When Cr3Ge on GaP(001) is calculated with DFT-r2SCAN, the interface energy is 1.09 J/m².

When YGa6 on SiGe(001) is calculated with DFT-r2SCAN, the interface energy is 0.37 J/m².

When the Mo3Ge/InAlAs2(110) interface is calculated with DFT-r2SCAN, the interface energy is 1.55 J/m².

We ran DFT-r2SCAN on the NbRh3/3C-SiC(001) interface and found that its interface energy is 1.39 J/m².

We ran DFT-r2SCAN on the YNi/InGaP2(110) interface and found that its interface energy is -1.56 J/m².

We ran DFT-r2SCAN on the VIr3/indium arsenide (001) interface and found that its interface energy is 1.11 J/m².

We ran DFT-r2SCAN on FeB4 on 6H-SiC(0001) and found that its interface energy is 1.85 J/m².

We ran DFT-r2SCAN on the lanthanum monoselenide/α-Ga2O3(0001) interface and found that its interface energy is -2.34 J/m².

We ran DFT-r2SCAN on Y3Si5 on Si(110), with segregated Te and found that its interface energy is 0.98 J/m².

When the V3Sb/indium phosphide (110) interface is calculated with DFT-r2SCAN, the interface energy is 0.53 J/m².

We ran DFT-r2SCAN on Tb on InGaP2(110) and found that its interface energy is -3.42 J/m².

We ran DFT-r2SCAN on Ti2N on CdTe(001) and found that its interface energy is 1.42 J/m².

When the scandium/diamond(110) interface is calculated with DFT-r2SCAN, the interface energy is 1.95 J/m².

When the ZrIr2/zinc oxide (0001) interface is calculated with DFT-r2SCAN, the interface energy is -1.96 J/m².

When the LaIr2/silicon(001) interface is calculated with DFT-r2SCAN, the interface energy is 0.02 J/m².

We ran DFT-r2SCAN on the TaNi3/silicon(110) interface and found that its interface energy is 0.19 J/m².